crystal & symmetry & system & theory & remark & E_f [eV/atom] & experiment \\
\hline
CoNiTi2O6 & R3 & - & r2SCAN & not the ground state & -2.47 & - \\
VReS4 (vanadium rhenium sulfide) & - & atomically thin sheet & MS2 & doubtful: it includes the strain energy of another functional's geometry & -0.82 & - \\
alpha-SnO & P4/nmm & - & optB88-vdW & - & -1.46 & formation enthalpy = -286 kJ/mol (tetragonal) \\
arsenic triiodide (AsI3) & R-3, rhombohedral & - & PBE+D3(BJ) & - & -0.52 & formation enthalpy = -0.151 eV/atom (D0_5, trigonal, 298 K) \\
zinc silicon nitride (ZnSiN2) & P3m1, trigonal & - & PET-OMat-S (machine-learned potential) & - & -0.53 & - \\
Ge3 N8 Si2 Sn1 & Pm, monoclinic & - & r2SCAN & doubtful: it includes the strain energy of another functional's geometry & -0.37 & - \\
Ga3 Se1 Te2 & Cm, monoclinic & - & MACE-MPA-0+D3(BJ) (machine-learned potential) & - & -0.39 & - \\
C1 Ge1 Si4 & P3m1, trigonal & - & MS2 & doubtful: it includes the strain energy of another functional's geometry & 0.39 & - \\
ZrV2Si6 (zirconium vanadium silicide) & C222, orthorhombic & - & PBEsol & - & -0.55 & - \\
CaHfO2F2 & R3m & - & PBEsol & - & -3.74 & - \\
Nb3N5 (niobium nitride) & Cmcm, orthorhombic & - & SevenNet-0 (machine-learned potential) & - & -0.82 & - \\
Co-Al compound Co2Al5 & P63/mmc, hexagonal & - & LDA & doubtful: it includes the strain energy of another functional's geometry & -0.51 & formation enthalpy = -70 kcal/mol (hexagonal) \\